a fully strained (unrelaxed in-plane) epitaxial V layer on Ir(100) was studied in DFT (PBEsol) (remark: the same calculation in r2SCAN+rVV10 missed its lab check on wetting; the program warned about an electronic state), where its per-atom atomization energy of the first adsorbed monolayer, to free atoms and the bare substrate equals 6.41 eV. Within rev-vdW-DF2, pseudomorphic Ni/θ-TaN(0001) with a clean, Ta-terminated substrate (remark: the same calculation in r2SCAN+rVV10 missed its lab check on wetting; the program warned about an electronic state) is found to have a per-atom atomization energy of the first adsorbed monolayer, to free atoms and the bare substrate of 5.42 eV. pseudomorphic Nb on clean cubic TaN(100) was studied in DFT (PBEsol) (remark: the same calculation in r2SCAN+rVV10 missed its lab check on wetting; the program warned about an electronic state; depends on the slab's thickness, as the crystal is unstable; a soft, vacancy-free slab, unlike the real crystal; the slab's layers can slide, which moves energies by 0.2 eV), where its per-atom atomization energy of the first adsorbed monolayer, to free atoms and the bare substrate equals 7.28 eV. Within DFT (PBEsol), a fully strained (unrelaxed in-plane) epitaxial Nb layer on Ir(100) (remark: the same calculation in r2SCAN+rVV10 missed its lab check on wetting; the program warned about an electronic state) is found to have a per-atom atomization energy of the first adsorbed monolayer, to free atoms and the bare substrate of 8.27 eV.